isolated Si⁰–Sb⁰ atom pair, lowest electronic state found, the interaction energy over the bare nuclei's repulsion; scalar-relativistic r2SCAN (remark: not checked against measurements); screening function (0.7 Å apart) 0.0330; screening function (0.8 Å apart) 0.0229; screening function (0.9 Å apart) 0.0159; screening function (1 Å apart) 0.0113; screening function (1.1 Å apart) 0.00819; screening function (1.2 Å apart) 0.00598
isolated Pd⁰–Cs⁰ atom pair, lowest electronic state found, the interaction energy over the bare nuclei's repulsion; scalar-relativistic r2SCAN (remark: not checked against measurements); screening function (0.8 Å apart) 0.0153; screening function (0.9 Å apart) 0.0110; screening function (1 Å apart) 0.00764; screening function (1.1 Å apart) 0.00527; screening function (1.2 Å apart) 0.00362; screening function (1.3 Å apart) 0.00247
isolated In⁰–Xe⁰ atom pair, lowest electronic state found, the interaction energy over the bare nuclei's repulsion; scalar-relativistic r2SCAN (remark: not checked against measurements); screening function (2.4 Å apart) 0.000138; screening function (2.6 Å apart) 7.42e-05; screening function (2.8 Å apart) 3.72e-05; screening function (3 Å apart) 1.64e-05; screening function (3.25 Å apart) 3.34e-06; screening function (3.5 Å apart) -2.07e-06
isolated P⁰–Pb⁰ atom pair, lowest electronic state found, the interaction energy over the bare nuclei's repulsion; scalar-relativistic r2SCAN (remark: not checked against measurements; lacks spin-orbit coupling, which matters here); screening function (1 Å apart) 0.00827; screening function (1.1 Å apart) 0.00588; screening function (1.2 Å apart) 0.00421; screening function (1.3 Å apart) 0.00299; screening function (1.4 Å apart) 0.00208; screening function (1.5 Å apart) 0.00140
isolated Cl⁰–Au⁰ atom pair, lowest electronic state found, the interaction energy over the bare nuclei's repulsion; scalar-relativistic r2SCAN (remark: not checked against measurements); screening function (0.3 Å apart) 0.121; screening function (0.35 Å apart) 0.0952; screening function (0.4 Å apart) 0.0755; screening function (0.45 Å apart) 0.0601; screening function (0.5 Å apart) 0.0484; screening function (0.6 Å apart) 0.0326
isolated Ar⁰–Y⁰ atom pair, lowest electronic state found, the interaction energy over the bare nuclei's repulsion; scalar-relativistic r2SCAN (remark: not checked against measurements); screening function (3.25 Å apart) 2.79e-05; screening function (3.5 Å apart) 1.57e-05
isolated K⁰–Zn⁰ atom pair, lowest electronic state found, the interaction energy over the bare nuclei's repulsion; scalar-relativistic r2SCAN (remark: not checked against measurements); screening function (0.5 Å apart) 0.0663; screening function (0.6 Å apart) 0.0423; screening function (0.7 Å apart) 0.0279; screening function (0.8 Å apart) 0.0194; screening function (0.9 Å apart) 0.0141; screening function (1 Å apart) 0.0104
isolated Ne⁰–Au⁰ atom pair, lowest electronic state found, the interaction energy over the bare nuclei's repulsion; scalar-relativistic r2SCAN (remark: not checked against measurements); screening function (1.2 Å apart) 0.00396; screening function (1.3 Å apart) 0.00270; screening function (1.4 Å apart) 0.00184; screening function (1.5 Å apart) 0.00125; screening function (1.6 Å apart) 0.000856; screening function (1.8 Å apart) 0.000412
isolated Ti⁰–Au⁰ atom pair, lowest electronic state found, the interaction energy over the bare nuclei's repulsion; scalar-relativistic r2SCAN (remark: not checked against measurements; r2SCAN's free Ti atom has a configuration that isn't the lowest in CCSD(T)); screening function (1.6 Å apart) 0.000554; screening function (1.8 Å apart) 0.000127; screening function (2 Å apart) -0.000105; screening function (2.2 Å apart) -0.000226
isolated Ge⁰–Se⁰ atom pair, lowest electronic state found, the interaction energy over the bare nuclei's repulsion; scalar-relativistic r2SCAN (remark: not checked against measurements); screening function (0.6 Å apart) 0.0372; screening function (0.7 Å apart) 0.0248; screening function (0.8 Å apart) 0.0160; screening function (0.9 Å apart) 0.0107; screening function (1 Å apart) 0.00730; screening function (1.1 Å apart) 0.00505
isolated He⁰–Si⁰ atom pair, lowest electronic state found, the interaction energy over the bare nuclei's repulsion; scalar-relativistic r2SCAN (remark: not checked against measurements); screening function (0.6 Å apart) 0.0989; screening function (0.7 Å apart) 0.0685; screening function (0.8 Å apart) 0.0468; screening function (0.9 Å apart) 0.0318; screening function (1 Å apart) 0.0217; screening function (1.1 Å apart) 0.0150
isolated He⁰–Os⁰ atom pair, lowest electronic state found, the interaction energy over the bare nuclei's repulsion; scalar-relativistic r2SCAN (remark: not checked against measurements; lacks spin-orbit coupling, which matters here); screening function (0.6 Å apart) 0.0387; screening function (0.7 Å apart) 0.0262; screening function (0.8 Å apart) 0.0178; screening function (0.9 Å apart) 0.0121; screening function (1 Å apart) 0.00804; screening function (1.1 Å apart) 0.00529
isolated Be⁰–P⁰ atom pair, lowest electronic state found, the interaction energy over the bare nuclei's repulsion; scalar-relativistic r2SCAN (remark: not checked against measurements); screening function (0.3 Å apart) 0.242; screening function (0.35 Å apart) 0.202; screening function (0.4 Å apart) 0.166; screening function (0.45 Å apart) 0.137; screening function (0.5 Å apart) 0.113; screening function (0.6 Å apart) 0.0791
isolated Cr⁰–Os⁰ atom pair, lowest electronic state found, the interaction energy over the bare nuclei's repulsion; scalar-relativistic r2SCAN (remark: not checked against measurements); screening function (0.3 Å apart) 0.115; screening function (0.35 Å apart) 0.0894; screening function (0.4 Å apart) 0.0695; screening function (0.45 Å apart) 0.0545; screening function (0.5 Å apart) 0.0435; screening function (0.6 Å apart) 0.0284
isolated Al⁰–Zn⁰ atom pair, lowest electronic state found, the interaction energy over the bare nuclei's repulsion; scalar-relativistic r2SCAN (remark: not checked against measurements); screening function (0.5 Å apart) 0.0684; screening function (0.6 Å apart) 0.0480; screening function (0.7 Å apart) 0.0336; screening function (0.8 Å apart) 0.0225; screening function (0.9 Å apart) 0.0152; screening function (1 Å apart) 0.0106
isolated He⁰–I⁰ atom pair, lowest electronic state found, the interaction energy over the bare nuclei's repulsion; scalar-relativistic r2SCAN (remark: not checked against measurements); screening function (0.1 Å apart) 0.465; screening function (0.125 Å apart) 0.402; screening function (0.15 Å apart) 0.353; screening function (0.2 Å apart) 0.282; screening function (0.25 Å apart) 0.227; screening function (0.3 Å apart) 0.182